Relaxed structures from a DFT study of an N vacancy near the interface of SiO2 on the polar faces of GaN

They can include metastable forms and reference structures, such as a clean host or a free molecule. Learned potentials proposed many of the starting structures, and made any amorphous part.

A periodic cell (Ga79H6N74O73Si33, charge -1), relaxed in r2SCAN:
265
Lattice="11.4786 0 0 -0.4415 11.4701 0 0.483 -0.349 25.1699" pbc="T T T"
N 8.327 7.286 0.516
N 2.412 8.819 0.464
N 9.341 4.224 0.676
N 6.228 4.837 0.722
N 3.085 5.676 0.669
N 0.059 6.51 0.703
N 4.586 11.218 0.687
N 10.735 9.579 0.824
N 1.878 0.454 0.856
N 10.304 1.211 0.911
N 7.191 1.955 0.906
N 0.957 3.46 0.856
N 7.749 10.431 0.853
N 4.07 2.729 0.987
Ga 4.948 6.261 1.126
Ga 7.958 5.482 1.239
Ga 1.857 7.074 1.25
Ga 10.171 7.767 1.234
Ga 4.377 9.338 1.217
Ga 11.085 4.762 1.349
Ga 1.091 10.055 1.308
Ga 6.77 0.159 1.423
Ga 3.69 0.898 1.403
Ga 8.966 2.468 1.425
Ga 2.712 3.988 1.449
Ga 6.929 8.707 1.417
Ga 0.552 1.697 1.504
Ga 5.846 3.189 1.535
Ga 9.469 10.904 1.498
N 8.043 5.524 3.242
N 4.97 6.3 3.189
N 1.878 7.063 3.241
N 10.238 7.795 3.237
N 11.126 4.741 3.315
N 4.084 9.342 3.286
N 1.017 10.081 3.283
N 6.753 0.15 3.382
N 3.662 0.911 3.373
N 0.576 1.693 3.429
N 8.941 2.462 3.387
N 5.847 3.212 3.449
N 2.747 3.995 3.381
N 7.208 8.577 3.382
N 9.42 10.87 3.429
Ga 6.279 5.046 3.92
Ga 3.225 5.804 3.895
Ga 0.108 6.543 3.885
Ga 8.5 7.284 3.936
Ga 5.408 8.066 3.91
Ga 2.348 8.83 3.923
Ga 10.738 9.554 3.938
Ga 1.897 0.383 3.974
Ga 10.278 1.194 4.022
Ga 7.181 1.932 4.016
Ga 4.065 2.702 4.012
Ga 0.981 3.496 3.994
Ga 9.351 4.268 3.95
Ga 7.641 10.347 4.004
Ga 4.538 11.093 3.977
N 1.883 0.392 5.934
N 0.985 3.478 5.933
N 9.359 4.26 5.912
N 6.288 5.026 5.898
N 3.227 5.78 5.869
N 0.119 6.535 5.873
N 8.505 7.285 5.915
N 5.417 8.056 5.908
N 2.338 8.839 5.904
N 10.74 9.569 5.905
N 10.278 1.181 5.978
N 7.166 1.938 5.958
N 4.066 2.71 5.966
N 7.633 10.35 5.963
N 4.541 11.109 5.952
Ga 8.932 2.47 6.537
Ga 5.849 3.244 6.542
Ga 2.742 4.019 6.541
Ga 11.135 4.749 6.522
Ga 1.902 7.047 6.489
Ga 10.266 7.801 6.534
Ga 6.748 0.151 6.579
Ga 3.642 0.907 6.559
Ga 0.587 1.688 6.565
Ga 8.037 5.522 6.577
Ga 4.974 6.285 6.562
Ga 7.181 8.558 6.558
Ga 4.105 9.32 6.564
Ga 1.008 10.088 6.574
Ga 9.415 10.835 6.551
N 1.926 7.05 8.43
N 6.759 0.151 8.542
N 3.636 0.912 8.518
N 0.601 1.678 8.53
N 8.916 2.463 8.471
N 5.839 3.241 8.501
N 2.712 4.023 8.494
N 11.133 4.725 8.475
N 4.982 6.278 8.538
N 10.26 7.806 8.497
N 7.193 8.565 8.539
N 9.435 10.821 8.507
N 8.023 5.514 8.554
N 4.121 9.322 8.556
N 1.012 10.098 8.562
Ga 10.263 1.184 9.018
Ga 0.157 6.529 8.995
Ga 7.158 1.962 9.13
Ga 4.044 2.74 9.058
Ga 9.365 4.231 9.125
Ga 2.33 8.8 9.139
Ga 4.539 11.139 9.123
Ga 1.901 0.403 9.226
Ga 0.972 3.471 9.177
Ga 6.258 4.993 9.236
Ga 3.209 5.78 9.176
Ga 8.506 7.289 9.189
Ga 5.456 8.033 9.198
Ga 10.744 9.55 9.207
Ga 7.67 10.348 9.162
N 10.228 1.193 10.899
N 3.983 2.767 10.949
N 0.222 6.529 10.865
N 7.121 1.966 11.086
N 9.353 4.213 11.07
N 3.224 5.772 11.105
N 2.367 8.804 11.098
N 7.737 10.373 11.117
N 4.53 11.157 11.116
N 0.899 3.439 11.211
N 8.507 7.273 11.176
N 5.482 8.055 11.233
N 1.924 0.41 11.296
N 6.213 4.962 11.256
N 10.788 9.493 11.256
Ga 4.124 9.345 11.475
Ga 11.102 4.849 11.598
Ga 6.796 0.166 11.694
Ga 3.741 1.053 11.735
Ga 0.432 1.584 11.701
Ga 8.917 2.424 11.669
Ga 5.714 3.127 11.725
Ga 10.346 7.604 11.662
Ga 9.535 10.914 11.677
Ga 2.715 4.006 11.795
Ga 8.014 5.455 11.768
Ga 1.89 7.003 11.787
Ga 7.27 8.623 11.878
Ga 1.091 10.038 11.927
Ga 4.912 6.271 11.958
O 10.633 6.041 13.058
O 10.965 0.335 13.19
O 4.87 2.053 13.214
H 2.727 3.943 13.322
H 1.677 6.927 13.296
O 6.661 -0.144 13.442
O 8.944 2.004 13.437
O 8.18 5.309 13.562
O 7.417 8.946 13.675
O 1.445 9.758 13.682
O 4.811 6.348 13.791
Si 9.605 5.581 14.241
Si 9.83 0.937 14.253
Si 7.087 10.365 14.392
Si 4.956 2.426 14.816
O 8.509 11.127 14.751
O 6.061 3.635 14.878
O 3.189 8.077 14.883
Si 2.387 9.481 14.944
O 3.541 10.641 14.945
O 10.137 4.252 14.969
Si 3.945 6.667 15.118
O 2.824 5.491 15.342
O 9.628 6.828 15.276
O 3.516 2.92 15.363
O 10.585 1.684 15.475
O 5.428 1.192 15.74
O 0.982 3.508 15.685
O 6.11 10.234 15.695
Si 10.894 3.211 15.938
Si 2.492 4.029 15.951
O 7.372 5.847 16.033
Si 4.742 11.068 15.955
Si 6.779 4.319 16.163
O 1.562 9.513 16.324
Si 8.526 6.946 16.44
O 4.796 6.793 16.536
O 7.907 3.303 16.704
O 8.198 8.525 16.657
O 10.53 9.844 16.864
O 5.623 4.447 17.301
O 10.353 3.359 17.477
O 2.593 4.122 17.54
Si 0.517 9.542 17.531
Si 9.043 9.647 17.489
O 4.247 10.757 17.461
O 8.141 10.981 17.666
Si 5.275 5.941 17.855
O 9.121 6.471 17.868
Si 8.821 3.212 18.049
O 0.523 8.115 18.325
O 0.948 10.738 18.555
O 6.607 6.436 18.685
O 8.568 1.825 18.818
O 4.065 5.827 18.915
Si 4.886 -0.203 18.983
Si 8.023 0.315 18.978
Si 2.761 4.855 18.954
O 9.382 9.198 19.013
O 6.431 0.249 19.117
O 8.357 4.369 19.093
Si 8.142 5.98 19.069
O 3.997 1.141 19.188
O 1.473 5.777 19.289
Si 0.989 7.283 19.647
O 2.981 3.632 19.97
O 4.035 10.041 19.983
Si 1.226 -0.158 20.073
O 1.676 1.389 20.245
Si 3.171 2.057 20.254
O 2.26 8.06 20.265
O 8.166 11.091 20.326
Si 9.447 10.111 20.362
O 8.601 6.634 20.46
O 10.719 11.098 20.477
O 11.222 7.127 20.697
Si 2.902 9.378 20.961
O 1.718 10.477 21.089
Si 9.753 7.372 21.338
O 9.486 8.965 21.478
O 4.044 2.051 21.603
O 5.287 -0.143 22.434
O 3.352 8.923 22.452
Si 4.845 1.358 22.81
O 9.587 6.809 22.866
O 6.072 2.14 23.518
O 10.966 4.647 23.482
O 2.196 4.841 23.526
O 1.241 7.591 23.491
O 9.801 2.228 23.611
O 8.296 4.341 23.567
O 4.853 4.35 23.565
O 6.909 6.581 23.563
O 4.075 6.757 23.568
O 1.117 1.086 23.696
O 7.692 -0.296 23.782
Si 2.428 8.624 23.798
O 8.172 8.703 23.763
O 9.86 10.667 23.796
O 3.674 1.055 23.945
Ga 0.732 5.875 23.921
O 1.761 10.132 23.897
Ga 5.534 10.601 23.931
Si 9.742 3.776 24.018
Ga 6.57 3.898 23.971
Si 3.636 5.237 24.048
Si 8.417 7.137 23.954
Ga 10.855 0.885 24.115
Si 5.525 7.181 24.233
O 5.462 8.781 24.221
Si 2.327 0.227 24.264
Si 8.403 10.197 24.26
H 1.477 3.076 25.002
H 11.164 9.354 24.978
H 7.622 1.552 25.051
H 4.6 2.382 25.14

A periodic cell (Ga79H6N74O73Si33, charge +2, net moment 1 μB), relaxed in r2SCAN:
265
Lattice="11.4786 0 0 -0.4415 11.4701 0 0.483 -0.349 25.1699" pbc="T T T"
O 5.52 8.601 0.393
N 2.305 8.871 0.412
N 8.421 7.252 0.483
N 4.572 11.228 0.61
N 9.359 4.201 0.65
N 6.282 4.762 0.701
N 3.128 5.688 0.664
N 0.098 6.492 0.652
N 1.854 0.472 0.813
N 0.959 3.461 0.804
N 10.69 9.574 0.788
N 7.731 10.418 0.788
N 10.294 1.202 0.86
N 7.21 1.902 0.872
N 4.079 2.744 0.942
Ga 10.263 7.746 1.245
Ga 3.969 9.495 1.21
Ga 11.097 4.755 1.329
Ga 8.006 5.433 1.254
Ga 1.846 7.07 1.25
Ga 7.319 8.647 1.338
Ga 0.995 10.105 1.308
Ga 6.778 0.125 1.436
Ga 3.637 0.944 1.387
Ga 8.981 2.454 1.426
Ga 2.685 3.964 1.431
Ga 4.925 5.92 1.368
Ga 0.525 1.709 1.488
Ga 5.869 3.106 1.532
Ga 9.462 10.922 1.476
N 8.039 5.501 3.221
N 4.964 6.236 3.244
N 1.879 7.051 3.213
N 10.233 7.781 3.213
N 7.167 8.546 3.233
N 4.081 9.327 3.151
N 6.739 0.123 3.347
N 3.652 0.894 3.326
N 2.74 3.974 3.346
N 11.128 4.731 3.28
N 1.004 10.076 3.253
N 0.561 1.68 3.396
N 8.937 2.444 3.364
N 5.848 3.179 3.423
N 9.399 10.849 3.387
Ga 3.18 5.768 3.94
Ga 0.099 6.523 3.899
Ga 8.495 7.257 3.926
Ga 5.392 8.042 3.879
Ga 2.325 8.818 3.914
Ga 10.725 9.545 3.943
Ga 1.881 0.38 3.976
Ga 10.27 1.174 4.027
Ga 7.186 1.909 4.026
Ga 4.059 2.686 4.017
Ga 0.969 3.476 3.995
Ga 9.364 4.245 3.955
Ga 6.31 4.986 3.977
Ga 7.629 10.324 3.989
Ga 4.526 11.089 3.969
N 5.409 8.044 5.838
N 1.879 0.38 5.909
N 7.162 1.914 5.939
N 4.061 2.692 5.944
N 0.98 3.462 5.911
N 9.357 4.246 5.891
N 6.29 5 5.902
N 3.215 5.761 5.866
N 0.113 6.522 5.852
N 8.489 7.277 5.869
N 2.34 8.829 5.858
N 10.735 9.557 5.88
N 7.622 10.32 5.915
N 4.531 11.087 5.905
N 10.271 1.162 5.956
Ga 8.929 2.454 6.544
Ga 11.133 4.732 6.532
Ga 1.893 7.04 6.496
Ga 10.257 7.791 6.532
Ga 6.742 0.127 6.577
Ga 3.635 0.89 6.564
Ga 0.58 1.672 6.574
Ga 5.843 3.215 6.562
Ga 2.732 3.994 6.56
Ga 8.041 5.508 6.588
Ga 4.969 6.271 6.563
Ga 7.17 8.54 6.562
Ga 4.101 9.305 6.564
Ga 1.003 10.078 6.577
Ga 9.406 10.817 6.553
N 1.922 7.043 8.412
N 6.754 0.133 8.517
N 3.635 0.895 8.5
N 0.598 1.664 8.515
N 8.913 2.45 8.458
N 5.835 3.224 8.493
N 2.708 4.006 8.487
N 11.131 4.71 8.462
N 8.024 5.504 8.536
N 4.98 6.27 8.513
N 10.253 7.794 8.472
N 7.185 8.55 8.512
N 4.12 9.309 8.521
N 1.009 10.086 8.54
N 9.427 10.805 8.486
Ga 10.26 1.169 9.021
Ga 0.151 6.517 8.995
Ga 7.156 1.944 9.137
Ga 4.04 2.723 9.068
Ga 9.364 4.218 9.132
Ga 2.329 8.79 9.142
Ga 4.535 11.123 9.133
Ga 1.899 0.392 9.237
Ga 0.965 3.454 9.194
Ga 6.256 4.98 9.237
Ga 3.205 5.769 9.175
Ga 8.503 7.279 9.193
Ga 5.45 8.024 9.205
Ga 10.74 9.536 9.212
Ga 7.666 10.333 9.167
N 10.226 1.181 10.889
N 3.982 2.755 10.945
N 0.223 6.519 10.852
N 7.12 1.953 11.076
N 9.351 4.204 11.063
N 3.222 5.763 11.091
N 2.37 8.796 11.083
N 7.736 10.361 11.105
N 4.53 11.145 11.108
N 0.894 3.426 11.206
N 6.214 4.951 11.235
N 8.505 7.266 11.158
N 5.481 8.05 11.212
N 10.787 9.483 11.242
N 1.925 0.404 11.277
Ga 4.123 9.336 11.495
Ga 11.101 4.843 11.601
Ga 6.798 0.156 11.701
Ga 3.745 1.046 11.749
Ga 0.425 1.566 11.719
Ga 8.917 2.414 11.668
Ga 5.715 3.116 11.729
Ga 10.345 7.588 11.671
Ga 9.534 10.905 11.679
Ga 2.713 3.996 11.792
Ga 8.011 5.449 11.766
Ga 1.889 6.996 11.782
Ga 4.915 6.263 11.945
Ga 7.27 8.612 11.882
Ga 1.093 10.033 11.918
O 10.623 6.057 13.037
O 10.98 0.341 13.174
O 4.886 2.045 13.204
H 2.731 3.93 13.314
H 1.67 6.935 13.289
O 6.662 -0.168 13.439
O 8.94 1.984 13.426
O 8.176 5.328 13.555
O 7.428 8.932 13.67
O 1.481 9.785 13.66
O 4.845 6.371 13.764
Si 9.839 0.932 14.249
Si 9.604 5.587 14.232
Si 7.1 10.351 14.394
O 8.53 11.11 14.732
Si 4.975 2.433 14.81
O 3.213 8.096 14.847
O 6.076 3.646 14.858
O 10.142 4.243 14.921
Si 2.418 9.502 14.926
O 3.57 10.659 14.942
Si 3.967 6.684 15.086
O 3.531 2.929 15.34
O 2.842 5.507 15.27
O 9.653 6.827 15.272
O 10.597 1.686 15.46
O 0.995 3.52 15.629
O 5.455 1.207 15.738
O 6.133 10.239 15.703
Si 10.91 3.219 15.904
Si 2.5 4.053 15.889
O 7.398 5.851 16.035
Si 4.769 11.084 15.954
Si 6.796 4.323 16.149
O 1.587 9.541 16.303
Si 8.549 6.956 16.433
O 4.814 6.802 16.505
O 8.225 8.537 16.641
O 7.921 3.301 16.688
O 10.55 9.876 16.863
O 5.64 4.457 17.287
O 10.376 3.383 17.444
O 2.591 4.186 17.476
Si 0.544 9.585 17.505
Si 9.062 9.657 17.474
O 4.272 10.787 17.468
O 8.154 10.985 17.667
Si 5.298 5.958 17.825
O 9.145 6.498 17.87
Si 8.849 3.223 18.021
O 0.572 8.174 18.326
O 0.977 10.773 18.543
O 6.623 6.447 18.678
O 8.613 1.84 18.808
Si 2.767 4.912 18.882
O 4.082 5.862 18.886
Si 4.925 -0.183 18.984
Si 8.053 0.339 18.966
Si 8.155 5.981 19.046
O 9.403 9.2 19.005
O 6.459 0.288 19.138
O 8.379 4.375 19.075
O 4.013 1.141 19.243
O 1.494 5.831 19.263
Si 1.028 7.33 19.628
O 2.946 3.674 19.89
O 4.1 10.048 20
Si 1.245 -0.139 20.054
O 1.641 1.425 20.217
Si 3.116 2.112 20.18
O 2.282 8.089 20.325
Si 9.462 10.116 20.344
O 8.203 11.12 20.324
O 8.618 6.614 20.464
O 10.764 11.057 20.514
O 11.258 7.171 20.68
Si 2.944 9.421 20.954
O 1.79 10.551 21.084
Si 9.779 7.392 21.271
O 9.454 8.966 21.476
O 3.925 2.212 21.594
O 5.251 -0.033 22.342
O 3.366 8.985 22.512
Si 4.713 1.449 22.715
O 9.682 6.815 22.837
O 2.32 5.063 23.441
O 8.329 4.35 23.547
O 4.966 4.502 23.525
O 11.039 4.583 23.488
O 1.181 7.641 23.462
O 5.97 2.113 23.551
O 9.734 2.203 23.595
O 7.731 -0.303 23.676
O 1.08 1.185 23.68
O 7.007 6.535 23.659
Si 2.31 8.724 23.745
O 4.313 6.943 23.833
O 8.124 8.663 23.754
O 1.609 10.193 23.844
O 9.872 10.637 23.766
O 3.631 1.055 23.907
Ga 6.619 3.861 23.926
Ga 0.739 5.901 23.851
Si 8.539 7.119 23.915
Ga 5.544 11.12 23.934
Si 9.771 3.752 23.99
Si 3.739 5.359 24.04
Ga 10.827 0.879 24.057
Si 2.257 0.274 24.222
Si 8.413 10.171 24.186
Si 5.755 7.003 24.523
H 11.131 9.342 24.94
H 7.706 1.54 25.019
H 1.455 3.046 24.952
H 4.62 2.395 25.096

A periodic cell (Ga79H6N74O73Si33, charge +2, net moment 1 μB), relaxed in r2SCAN:
265
Lattice="11.4786 0 0 -0.4415 11.4701 0 0.483 -0.349 25.1699" pbc="T T T"
N 2.29 8.875 0.382
N 8.535 7.106 0.458
N 3.318 5.811 0.596
O 5.558 8.037 0.629
N 4.542 11.133 0.601
N 9.442 4.146 0.706
N 6.315 4.838 0.686
N 0.195 6.467 0.669
N 7.629 10.268 0.72
N 1.842 0.477 0.787
N 10.254 1.127 0.802
N 1.025 3.462 0.786
N 10.675 9.538 0.754
N 7.195 1.906 0.937
N 4.117 2.73 0.918
Ga 10.327 7.699 1.242
Ga 3.969 9.41 1.247
Ga 1.929 7.082 1.255
Ga 0.981 10.106 1.291
Ga 6.722 0.096 1.439
Ga 3.637 0.923 1.37
Ga 0.505 1.696 1.449
Ga 2.777 4.027 1.357
Ga 11.183 4.746 1.375
Ga 8.069 5.367 1.361
Ga 5.041 6.109 1.391
Ga 7.361 8.475 1.359
Ga 9.398 10.84 1.415
Ga 8.984 2.391 1.454
Ga 5.879 3.152 1.544
N 1.916 7.041 3.218
N 10.265 7.753 3.211
N 4.099 9.305 3.189
N 1.014 10.065 3.239
N 3.662 0.889 3.314
N 2.773 3.988 3.295
N 11.162 4.719 3.304
N 8.076 5.463 3.282
N 5.01 6.243 3.288
N 7.218 8.508 3.26
N 9.396 10.821 3.339
N 6.748 0.099 3.353
N 0.561 1.671 3.362
N 8.96 2.419 3.38
N 5.867 3.185 3.433
Ga 3.219 5.763 3.949
Ga 0.14 6.513 3.915
Ga 5.427 8.04 3.924
Ga 2.338 8.81 3.93
Ga 10.733 9.531 3.93
Ga 1.888 0.373 3.96
Ga 10.286 1.138 4.019
Ga 7.196 1.892 4.026
Ga 4.072 2.685 4.003
Ga 1.013 3.46 3.978
Ga 9.408 4.209 3.992
Ga 6.327 4.977 4.019
Ga 8.538 7.235 3.965
Ga 7.642 10.3 3.992
Ga 4.53 11.079 3.978
N 1.889 0.372 5.898
N 7.176 1.904 5.943
N 4.075 2.686 5.937
N 1.006 3.447 5.901
N 9.383 4.226 5.918
N 6.311 4.99 5.937
N 3.236 5.751 5.879
N 0.136 6.51 5.867
N 8.515 7.259 5.9
N 5.432 8.039 5.875
N 2.351 8.82 5.874
N 10.746 9.546 5.872
N 7.639 10.308 5.922
N 4.542 11.082 5.916
N 10.288 1.142 5.95
Ga 11.162 4.717 6.544
Ga 1.914 7.029 6.513
Ga 10.282 7.781 6.548
Ga 6.755 0.116 6.582
Ga 3.643 0.885 6.563
Ga 0.594 1.662 6.573
Ga 8.945 2.433 6.554
Ga 5.856 3.202 6.575
Ga 2.75 3.984 6.568
Ga 8.065 5.491 6.615
Ga 4.987 6.262 6.587
Ga 7.193 8.531 6.584
Ga 4.113 9.3 6.578
Ga 1.013 10.072 6.578
Ga 9.42 10.803 6.561
N 1.934 7.034 8.431
N 6.765 0.125 8.525
N 3.642 0.891 8.502
N 0.607 1.659 8.518
N 8.925 2.44 8.47
N 5.845 3.216 8.508
N 2.719 4 8.498
N 11.147 4.702 8.476
N 4.992 6.263 8.537
N 10.27 7.786 8.489
N 7.201 8.543 8.533
N 4.13 9.304 8.537
N 1.018 10.081 8.545
N 9.439 10.797 8.496
N 8.037 5.494 8.563
Ga 10.272 1.16 9.032
Ga 0.165 6.508 9.017
Ga 7.165 1.936 9.147
Ga 4.049 2.716 9.078
Ga 4.544 11.12 9.137
Ga 1.907 0.386 9.241
Ga 0.978 3.447 9.207
Ga 9.379 4.207 9.15
Ga 3.217 5.762 9.193
Ga 8.518 7.272 9.211
Ga 5.463 8.018 9.22
Ga 2.339 8.786 9.151
Ga 10.752 9.53 9.224
Ga 7.677 10.328 9.179
Ga 6.265 4.973 9.259
N 10.234 1.176 10.903
N 0.227 6.513 10.878
N 3.987 2.75 10.955
N 7.124 1.95 11.087
N 9.357 4.2 11.086
N 3.229 5.758 11.111
N 2.377 8.793 11.094
N 7.743 10.359 11.118
N 4.535 11.145 11.112
N 0.899 3.422 11.223
N 8.513 7.262 11.176
N 5.488 8.048 11.227
N 1.929 0.399 11.288
N 6.214 4.951 11.265
N 10.792 9.479 11.252
Ga 4.131 9.336 11.502
Ga 11.106 4.84 11.63
Ga 6.802 0.152 11.707
Ga 0.432 1.563 11.729
Ga 8.921 2.407 11.681
Ga 5.718 3.112 11.742
Ga 10.351 7.587 11.691
Ga 9.539 10.899 11.693
Ga 3.748 1.041 11.756
Ga 2.72 3.991 11.806
Ga 8.015 5.447 11.787
Ga 1.897 6.994 11.8
Ga 7.276 8.609 11.893
Ga 1.097 10.026 11.925
Ga 4.913 6.27 11.976
O 10.619 6.061 13.072
O 10.963 0.327 13.196
O 4.879 2.051 13.221
H 2.743 3.924 13.329
H 1.69 6.939 13.309
O 6.648 -0.179 13.444
O 8.928 1.977 13.44
O 8.163 5.349 13.581
O 7.433 8.929 13.683
O 1.461 9.758 13.669
O 4.795 6.456 13.794
Si 9.822 0.923 14.267
Si 9.592 5.594 14.262
Si 7.086 10.345 14.403
Si 4.953 2.431 14.828
O 8.504 11.113 14.763
O 6.039 3.658 14.895
O 10.119 4.24 14.944
O 3.555 10.648 14.934
O 3.116 8.088 15
Si 2.371 9.521 14.962
Si 3.924 6.694 15.137
O 2.83 5.484 15.281
O 9.631 6.815 15.329
O 3.506 2.906 15.372
O 10.574 1.679 15.481
O 0.972 3.509 15.648
O 5.446 1.199 15.741
O 6.108 10.223 15.705
Si 10.887 3.212 15.921
Si 2.478 4.038 15.911
Si 4.751 11.076 15.949
O 7.37 5.837 16.086
Si 6.762 4.313 16.192
O 1.511 9.69 16.314
Si 8.518 6.942 16.481
O 4.782 6.773 16.558
O 7.891 3.286 16.715
O 8.166 8.517 16.692
O 10.455 9.896 16.873
O 5.615 4.435 17.343
O 10.352 3.377 17.464
O 2.558 4.193 17.498
Si 0.458 9.642 17.505
Si 8.983 9.66 17.511
O 4.246 10.795 17.465
O 8.043 10.964 17.708
Si 5.256 5.931 17.881
O 9.104 6.5 17.931
Si 8.827 3.21 18.041
O 0.538 8.205 18.277
O 0.82 10.813 18.587
O 6.583 6.417 18.747
O 8.597 1.825 18.829
Si 2.694 4.919 18.909
O 4.035 5.836 18.939
Si 4.846 -0.135 18.972
Si 7.966 0.355 18.99
O 9.355 9.227 19.048
O 8.356 4.352 19.107
Si 8.12 5.956 19.098
O 6.37 0.373 19.158
O 3.882 1.16 19.192
O 1.422 5.863 19.257
Si 0.976 7.376 19.593
O 2.805 3.677 19.922
O 4.035 10.102 20
Si 1.133 -0.132 20.111
Si 3.029 2.116 20.191
O 1.552 1.424 20.291
O 2.249 8.11 20.281
Si 9.35 10.125 20.399
O 8.093 11.129 20.359
O 8.6 6.548 20.538
O 11.195 7.303 20.646
O 10.666 11.04 20.63
Si 2.883 9.443 20.932
O 1.706 10.538 21.091
Si 9.73 7.426 21.293
O 3.922 2.204 21.548
O 9.234 8.955 21.519
O 5.244 0.014 22.351
O 3.321 9.007 22.483
Si 4.701 1.493 22.719
O 9.78 6.904 22.877
O 5.108 4.75 23.325
O 2.529 5.37 23.384
O 5.906 2.27 23.511
O 1.102 7.723 23.457
O 9.728 2.263 23.575
O 11.213 4.578 23.556
O 7.198 6.701 23.575
O 0.945 1.115 23.664
O 8.579 4.652 23.701
Si 2.275 8.765 23.731
O 6.656 9.192 23.682
O 9.557 10.524 23.667
O 4.594 7.191 23.767
O 1.583 10.226 23.819
O 7.639 0.101 23.893
O 3.553 1.128 23.864
Ga 0.881 5.961 23.882
Si 8.729 6.324 23.924
Ga 5.488 10.892 23.875
Ga 10.679 0.763 24.001
Ga 6.552 3.937 23.978
Si 3.966 5.633 23.974
Si 9.972 3.742 24.095
Si 6.071 7.704 24.091
Si 2.206 0.305 24.2
Si 8.06 10.265 24.163
H 1.476 3.065 24.934
H 11.12 9.249 24.902
H 7.663 1.491 25.081
H 4.69 2.359 25.074
